Calculated properties

According to r²SCAN+U, NiCr3O6 (space group R3) has an atomic volume of 9.6 Å3/atom. At the r2SCAN meta-GGA level, KTiF5 (space group Imm2) shows a magnetization M of 0.00 μB per atom.